Computed values

We ran r2SCAN+rVV10 on Au2SbSe3 (space group Cm) and found that its net magnetic moment μ is 0.00 Bohr magnetons per atom.

We ran r2SCAN on BaSrYNbO6 (space group P42/n) and found that its net magnetic moment μ is 0.00 Bohr magnetons per atom.

We ran r2SCAN+rVV10 on cubic zirconium(II) oxide and found that its net magnetic moment μ is 0.00 Bohr magnetons per atom.

We ran r2SCAN on YMnCoSi2 (space group I-4m2) (remark: the magnetic order is undecided) and found that its net magnetic moment μ is 0.69 Bohr magnetons per atom.

We ran r2SCAN on WReB2 (space group I41md) and found that its net magnetic moment μ is 0.00 Bohr magnetons per atom.

We ran r2SCAN+rVV10 on NbTi₃As₅ (space group Cm) (remark: the magnetic order is undecided) and found that its net magnetic moment μ is 0.01 Bohr magnetons per atom.

We ran r2SCAN on RbKAgO₄N (space group P-1) and found that its net magnetic moment μ is 0.00 Bohr magnetons per atom.

When ordered Cs₀.₁₂₅K₀.₇₅Na₀.₁₂₅Ge₀.₇₅Si₀.₂₅ (space group Pa-3) is calculated with r2SCAN, the net magnetic moment μ is 0.00 Bohr magnetons per atom.

We ran r2SCAN on YSi5 (space group R-3m) and found that its net magnetic moment μ is 0.00 Bohr magnetons per atom.

We ran r2SCAN on Cu₅Co₃ (space group P-3m1) (remark: the magnetic order is undecided) and found that its net magnetic moment μ is 0.69 Bohr magnetons per atom.

When TiFeCoGe (space group F-43m) is calculated with r2SCAN, the net magnetic moment μ is 0.00 Bohr magnetons per atom.

When Be₃Co₉Fe₄ (space group P4/mmm) is calculated with revTPSS, the net magnetic moment μ is 1.44 Bohr magnetons per atom.

When NiFeBaP₂ (space group I-4m2) is calculated with r2SCAN, the net magnetic moment μ is 0.00 Bohr magnetons per atom.

We ran r2SCAN on AgLi₂Na₂Cl₅ (space group Immm) and found that its net magnetic moment μ is 0.00 Bohr magnetons per atom.

We ran r2SCAN on Sc16IrGa6Al9 (space group Fm-3m) and found that its net magnetic moment μ is 0.00 Bohr magnetons per atom.

When SnMnAg₂Te₄ (space group I-42m) is calculated with r2SCAN+rVV10, the net magnetic moment μ is 0.00 Bohr magnetons per atom.